Calculated properties

CuTi$_{3}$V$_{2}$P$_{6}$O$_{24}$ in No. 1 was studied in r2SCAN+U, where its closest P–O contact distance equals 1.48 Å, its closest Ti–O contact distance equals 1.86 Å, its closest Cu–O contact distance equals 1.91 Å and its closest V–O contact distance equals 2.11 Å.
Within r²SCAN, Rh$_{2}$La$_{7}$Ge$_{2}$ in No. 44 is found to have a closest La–Rh contact distance of 2.68 Å and a closest La–Ge contact distance of 3.10 Å.
Within r2SCAN+rVV10, Zr2At5Cl in Amm2 is found to have a closest Zr–Cl contact distance of 2.55 Å and a closest Zr–At contact distance of 2.97 Å.
Within r²SCAN, ZrRbCsF$_{6}$ in No. 163 is found to have a closest Zr–F contact distance of 2.02 Å, a closest Rb–F contact distance of 2.81 Å and a closest Cs–F contact distance of 3.02 Å.
Within r²SCAN, Na$_{6}$Cl$_{5}$F in No. 12 is found to have a closest Na–F contact distance of 2.50 Å and a closest Na–Cl contact distance of 2.71 Å.
Gd$_{3}$SiI$_{3}$ in No. 214 was studied in r2SCAN+rVV10, where its closest Gd–Si contact distance equals 2.82 Å and its closest Gd–I contact distance equals 3.16 Å.
PuFePb$_{2}$O$_{8}$ in No. 65 was studied in r2SCAN+U, where its closest Fe–O contact distance equals 2.04 Å, its closest Pu–O contact distance equals 2.13 Å and its closest Pb–O contact distance equals 2.15 Å.
TcYbSi$_{2}$O$_{7}$ in No. 5 was studied in r²SCAN, where its closest Si–O contact distance equals 1.62 Å, its closest Tc–O contact distance equals 2.01 Å and its closest Yb–O contact distance equals 2.21 Å.
Within r²SCAN, ScHf2ZrP4 in P2/m is found to have a closest Hf–P contact distance of 2.61 Å, a closest Sc–P contact distance of 2.64 Å and a closest Zr–P contact distance of 2.65 Å.
Within r²SCAN, PtPb$_{2}$LiO$_{6}$ in No. 14 is found to have a closest Pt–O contact distance of 1.99 Å, a closest Li–O contact distance of 2.07 Å and a closest Pb–O contact distance of 2.25 Å.
PdNiTaTi in No. 99 was studied in r²SCAN, where its closest Ta–Ni contact distance equals 2.55 Å and its closest Ti–Pd contact distance equals 2.64 Å.
Within r²SCAN, Dy$_{4}$Si$_{2}$O$_{7}$S$_{3}$ in No. 141 is found to have a closest Si–O contact distance of 1.62 Å, a closest Dy–O contact distance of 2.28 Å and a closest Dy–S contact distance of 2.76 Å.
Within r2SCAN+rVV10, C$_{17}$H$_{12}$BrClN$_{2}$O in No. 2 is found to have a closest C–H contact distance of 1.08 Å, a closest C–O contact distance of 1.22 Å, a nearest-neighbour N–N distance of 1.33 Å, a closest C–N contact distance of 1.35 Å, a nearest-neighbour C–C distance of 1.39 Å and a closest C–Cl contact distance of 1.74 Å.
Within r²SCAN, Zn$_{4}$Cu$_{2}$Pt in No. 139 is found to have a closest Cu–Zn contact distance of 2.59 Å and a closest Pt–Zn contact distance of 2.59 Å.
Within r2SCAN+rVV10, CaSe$_{4}$Br$_{6}$ in No. 2 is found to have a nearest-neighbour Se–Se distance of 2.37 Å, a closest Se–Br contact distance of 2.56 Å and a closest Ca–Br contact distance of 2.81 Å.
AgAsS$_{3}$ in No. 62 was studied in r2SCAN+rVV10, where its nearest-neighbour S–S distance equals 2.09 Å, its closest As–S contact distance equals 2.22 Å and its closest Ag–S contact distance equals 2.42 Å.
Within r²SCAN, Ir$_{5}$Cr in No. 189 is found to have a closest Cr–Ir contact distance of 2.68 Å and a nearest-neighbour Ir–Ir distance of 2.68 Å.
Zr$_{2}$LiTe$_{4}$ in No. 12 was studied in r2SCAN+rVV10, where its closest Li–Te contact distance equals 2.89 Å and its closest Zr–Te contact distance equals 2.90 Å.
Within r²SCAN, LiCmTi$_{2}$O$_{6}$ in No. 26 is found to have a closest Ti–O contact distance of 1.82 Å, a closest Li–O contact distance of 2.04 Å and a nearest-neighbour distance d(Cm–O) of 2.35 Å.
Within r²SCAN, IrRhMoNb in No. 47 is found to have a closest Mo–Ir contact distance of 2.77 Å and a closest Nb–Rh contact distance of 2.77 Å.
Mg2TaAl5 in I4/mmm was studied in r²SCAN, where its nearest-neighbour Al–Al distance equals 2.78 Å, its closest Ta–Al contact distance equals 2.78 Å and its nearest-neighbour Mg–Mg distance equals 2.79 Å.
Within r²SCAN, GaInAg$_{2}$Ba in No. 44 is found to have a closest Ag–Ga contact distance of 2.65 Å, a closest In–Ga contact distance of 2.76 Å and a closest Ba–Ag contact distance of 3.54 Å.
Within r²SCAN, Be$_{2}$Ta in No. 227 is found to have a nearest-neighbour Be–Be distance of 2.30 Å and a closest Ta–Be contact distance of 2.70 Å.
ErPm$_{2}$Cs$_{3}$Te$_{6}$ in No. 12 was studied in r2SCAN+rVV10, where its closest Er–Te contact distance equals 3.08 Å, its closest Pm–Te contact distance equals 3.16 Å and its closest Cs–Te contact distance equals 3.76 Å.